{"compound": "Zn(C2H5)(acac) adsorbed on Cu(111)", "system": "acac: acetylacetonate", "method": "detailed balance with unit sticking on rev-vdW-DF2", "remark": "this method missed its lab check on binding energies", "log10 of the desorption rate constant in s⁻¹ (200 °C)": 5.6, "log10 of the desorption rate constant in s⁻¹ (300 °C)": 7.7, "log10 of the desorption rate constant in s⁻¹ (400 °C)": 9.2}
{"compound": "adsorbed N2O on W(110)", "method": "detailed balance with unit sticking on r²SCAN+rVV10//rev-vdW-DF2", "remark": "the same calculation in rev-vdW-DF2 missed its lab check on binding energies; some starts fell apart, so it may be short-lived", "log10 of the desorption rate constant in s⁻¹ (200 °C)": 7.4, "log10 of the desorption rate constant in s⁻¹ (300 °C)": 8.7, "log10 of the desorption rate constant in s⁻¹ (400 °C)": 9.6}
{"compound": "CH3NCH2 adsorbed on Al-terminated γ-TiAl(110)", "method": "detailed balance with unit sticking on r²SCAN+rVV10//rev-vdW-DF2", "remark": "the same calculation in rev-vdW-DF2 missed its lab check on binding energies; the slab's lower magnetic state isn't used", "log10 of the desorption rate constant in s⁻¹ (200 °C)": 1.0, "log10 of the desorption rate constant in s⁻¹ (300 °C)": 3.9, "log10 of the desorption rate constant in s⁻¹ (400 °C)": 6.0}
{"compound": "SiHCl3 adsorbed on Mo(321)", "method": "detailed balance with unit sticking on rev-vdW-DF2", "remark": "this method missed its lab check on binding energies; some starts fell apart, so it may be short-lived", "log10 of the desorption rate constant in s⁻¹ (200 °C)": 7.1, "log10 of the desorption rate constant in s⁻¹ (300 °C)": 8.6, "log10 of the desorption rate constant in s⁻¹ (400 °C)": 9.6}
{"compound": "surface-bound WOI2 on silicon-terminated tetragonal WSi2(112)", "method": "detailed balance with unit sticking on rev-vdW-DF2", "remark": "this method missed its lab check on binding energies; the surface itself rearranges; some starts fell apart, so it may be short-lived", "log10 of the desorption rate constant in s⁻¹ (200 °C)": -30.0, "log10 of the desorption rate constant in s⁻¹ (300 °C)": -21.4, "log10 of the desorption rate constant in s⁻¹ (400 °C)": -15.4}
{"compound": "CH3CHCH2/C49-TiSi2(021) (Si-terminated, a < c < b)", "method": "detailed balance with unit sticking on r²SCAN+rVV10//rev-vdW-DF2", "remark": "the same calculation in rev-vdW-DF2 missed its lab check on binding energies", "log10 of the desorption rate constant in s⁻¹ (200 °C)": 4.2, "log10 of the desorption rate constant in s⁻¹ (300 °C)": 6.5, "log10 of the desorption rate constant in s⁻¹ (400 °C)": 8.1}
{"compound": "PhEt adsorbed on Ru(10-15)", "system": "PhEt: ethylbenzene", "method": "detailed balance with unit sticking on r²SCAN+rVV10//rev-vdW-DF2", "remark": "the same calculation in rev-vdW-DF2 missed its lab check on binding energies", "log10 of the desorption rate constant in s⁻¹ (200 °C)": -15.4, "log10 of the desorption rate constant in s⁻¹ (300 °C)": -9.5, "log10 of the desorption rate constant in s⁻¹ (400 °C)": -5.5}
{"compound": "IrF6 on the Si-terminated IrSi(011) surface (axes b < a < c)", "method": "detailed balance with unit sticking on RPBE//rev-vdW-DF2", "remark": "the same calculation in rev-vdW-DF2 missed its lab check on binding energies", "log10 of the desorption rate constant in s⁻¹ (200 °C)": -19.9, "log10 of the desorption rate constant in s⁻¹ (300 °C)": -13.7, "log10 of the desorption rate constant in s⁻¹ (400 °C)": -9.4}
{"compound": "SiCl3CH2CHCH2/RhSi(011) (MnP-type, Si-terminated, axes b < a < c)", "method": "detailed balance with unit sticking on rev-vdW-DF2", "remark": "this method missed its lab check on binding energies", "log10 of the desorption rate constant in s⁻¹ (200 °C)": 8.2, "log10 of the desorption rate constant in s⁻¹ (300 °C)": 10.1, "log10 of the desorption rate constant in s⁻¹ (400 °C)": 11.4}
{"compound": "EtCpH adsorbed on Al/Co-terminated CoAl(110)", "system": "EtCpH: 1-ethylcyclopentadiene", "method": "detailed balance with unit sticking on r²SCAN+rVV10//rev-vdW-DF2", "remark": "the same calculation in rev-vdW-DF2 missed its lab check on binding energies; the slab's lower magnetic state isn't used", "log10 of the desorption rate constant in s⁻¹ (200 °C)": -6.0, "log10 of the desorption rate constant in s⁻¹ (300 °C)": -1.6, "log10 of the desorption rate constant in s⁻¹ (400 °C)": 1.4}
{"compound": "Hdmap adsorbed on Ni/Si-terminated NiSi(010) (axes b < a < c)", "system": "Hdmap: 1-dimethylamino-2-propanol", "method": "detailed balance with unit sticking on r²SCAN+rVV10//rev-vdW-DF2", "remark": "the same calculation in rev-vdW-DF2 missed its lab check on binding energies", "log10 of the desorption rate constant in s⁻¹ (200 °C)": 1.6, "log10 of the desorption rate constant in s⁻¹ (300 °C)": 4.5, "log10 of the desorption rate constant in s⁻¹ (400 °C)": 6.6}
{"compound": "Rh(C2H4)2Cp adsorbed on Al/Rh-terminated RhAl(110)", "method": "detailed balance with unit sticking on optB88-vdW//rev-vdW-DF2", "remark": "the same calculation in rev-vdW-DF2 missed its lab check on binding energies", "log10 of the desorption rate constant in s⁻¹ (200 °C)": 8.9, "log10 of the desorption rate constant in s⁻¹ (300 °C)": 10.3, "log10 of the desorption rate constant in s⁻¹ (400 °C)": 11.2}
{"compound": "SiI3OC(CH3)(CHC(CH3)(O)) adsorbed on Co/Si-terminated CoSi(100)", "method": "detailed balance with unit sticking on optB88-vdW//rev-vdW-DF2", "remark": "the same calculation in rev-vdW-DF2 missed its lab check on binding energies; a lower, chelated state may have been missed", "log10 of the desorption rate constant in s⁻¹ (200 °C)": -9.8, "log10 of the desorption rate constant in s⁻¹ (300 °C)": -4.6, "log10 of the desorption rate constant in s⁻¹ (400 °C)": -0.9}
{"compound": "Al(C2H5)F2 adspecies on the Al termination of RuAl(100)", "method": "detailed balance with unit sticking on RPBE//rev-vdW-DF2", "remark": "the same calculation in rev-vdW-DF2 missed its lab check on binding energies", "log10 of the desorption rate constant in s⁻¹ (200 °C)": 0.8, "log10 of the desorption rate constant in s⁻¹ (300 °C)": 3.9, "log10 of the desorption rate constant in s⁻¹ (400 °C)": 6.0}
{"compound": "CH3CH2CH2CH3 adsorbed on Rh(111)", "method": "detailed balance with unit sticking on rev-vdW-DF2", "remark": "this method missed its lab check on binding energies", "log10 of the desorption rate constant in s⁻¹ (200 °C)": 9.8, "log10 of the desorption rate constant in s⁻¹ (300 °C)": 10.8, "log10 of the desorption rate constant in s⁻¹ (400 °C)": 11.4}
{"compound": "CH3F adspecies on the Si termination of Mo3Si(110)", "method": "detailed balance with unit sticking on rev-vdW-DF2", "remark": "this method missed its lab check on binding energies", "log10 of the desorption rate constant in s⁻¹ (200 °C)": 12.2, "log10 of the desorption rate constant in s⁻¹ (300 °C)": 12.6, "log10 of the desorption rate constant in s⁻¹ (400 °C)": 12.8}
{"compound": "SiI2 adsorbed on Si-terminated ZrSi2(021) (axes c < a < b)", "method": "detailed balance with unit sticking on rev-vdW-DF2", "remark": "this method missed its lab check on binding energies", "log10 of the desorption rate constant in s⁻¹ (200 °C)": -8.9, "log10 of the desorption rate constant in s⁻¹ (300 °C)": -4.4, "log10 of the desorption rate constant in s⁻¹ (400 °C)": -1.2}
{"compound": "HI adsorbed on Al-terminated Al3Ti(110)", "method": "detailed balance with unit sticking on optB88-vdW//rev-vdW-DF2", "remark": "the same calculation in rev-vdW-DF2 missed its lab check on binding energies; some starts fell apart, so it may be short-lived", "log10 of the desorption rate constant in s⁻¹ (200 °C)": 11.2, "log10 of the desorption rate constant in s⁻¹ (300 °C)": 11.7, "log10 of the desorption rate constant in s⁻¹ (400 °C)": 12.0}
{"compound": "CH3NCH2 adsorbed on Mo/N-terminated β-Mo2N(001)", "method": "detailed balance with unit sticking on r²SCAN+rVV10//rev-vdW-DF2", "remark": "the same calculation in rev-vdW-DF2 missed its lab check on binding energies", "log10 of the desorption rate constant in s⁻¹ (200 °C)": -10.3, "log10 of the desorption rate constant in s⁻¹ (300 °C)": -5.4, "log10 of the desorption rate constant in s⁻¹ (400 °C)": -1.9}
{"compound": "CH4/HfSi(210) adsorption system (Si-terminated surface, crystal axes chosen so that b < c < a)", "method": "detailed balance with unit sticking on rev-vdW-DF2", "remark": "this method missed its lab check on binding energies", "log10 of the desorption rate constant in s⁻¹ (200 °C)": 11.5, "log10 of the desorption rate constant in s⁻¹ (300 °C)": 11.9, "log10 of the desorption rate constant in s⁻¹ (400 °C)": 12.1}
{"compound": "SiH4 adsorbed on Si-terminated Mo5Si3(110)", "method": "detailed balance with unit sticking on rev-vdW-DF2", "remark": "this method missed its lab check on binding energies; some starts fell apart, so it may be short-lived", "log10 of the desorption rate constant in s⁻¹ (200 °C)": 4.3, "log10 of the desorption rate constant in s⁻¹ (300 °C)": 6.2, "log10 of the desorption rate constant in s⁻¹ (400 °C)": 7.6}
{"compound": "HF(ads) on Al-terminated CuAl2(001), θ phase", "method": "detailed balance with unit sticking on r²SCAN+rVV10//rev-vdW-DF2", "remark": "the same calculation in rev-vdW-DF2 missed its lab check on binding energies; some starts fell apart, so it may be short-lived", "log10 of the desorption rate constant in s⁻¹ (200 °C)": 11.6, "log10 of the desorption rate constant in s⁻¹ (300 °C)": 12.0, "log10 of the desorption rate constant in s⁻¹ (400 °C)": 12.3}
{"compound": "CO(ads) on IrAl(110) with Al/Ir termination", "method": "detailed balance with unit sticking on rev-vdW-DF2", "remark": "this method missed its lab check on binding energies", "log10 of the desorption rate constant in s⁻¹ (200 °C)": -6.7, "log10 of the desorption rate constant in s⁻¹ (300 °C)": -2.8, "log10 of the desorption rate constant in s⁻¹ (400 °C)": -0.1}
{"compound": "SiHI3 on δ-Ni2Si(100), Ni-terminated, in the b < a < c axis setting", "method": "detailed balance with unit sticking on RPBE//rev-vdW-DF2", "remark": "the same calculation in rev-vdW-DF2 missed its lab check on binding energies; some starts fell apart, so it may be short-lived", "log10 of the desorption rate constant in s⁻¹ (200 °C)": 5.9, "log10 of the desorption rate constant in s⁻¹ (300 °C)": 7.8, "log10 of the desorption rate constant in s⁻¹ (400 °C)": 9.1}